DFT results

Within SevenNet-l3i5 (machine-learned potential), ordered Mg₀.₆Zn₀.₄Se [I4̄m2] is found to have an elastic constant C44 of 23.53 GPa, a Poisson's ratio (Hill average) of 0.340, a longitudinal speed of sound in a polycrystal of 4.226 km/s, a transverse speed of sound in a polycrystal of 2.082 km/s and an elastic Debye temperature of 235.9 K.
AlIn₆As₇ [I4̄m2] was studied in PET-MAD-S 1.6 (machine-learned potential), where its elastic constant C44 equals 35.62 GPa, its Poisson's ratio (Hill average) equals 0.302, its Vickers hardness (empirical estimate) equals 3.954 GPa, its longitudinal speed of sound in a polycrystal equals 4.159 km/s, its transverse speed of sound in a polycrystal equals 2.214 km/s and its elastic Debye temperature equals 243.9 K.